isolated neutral Re–Ir diatomic system, energy: CM frame, scattering: classical, potential: repulsive part, state: lowest found | scalar-relativistic LDA (remark: not checked against measurements) | MTCS at 100 eV: 5.10 Å² | MTCS at 300 eV: 3.56 Å² | MTCS at 1000 eV: 2.18 Å² | MTCS at 3000 eV: 1.29 Å²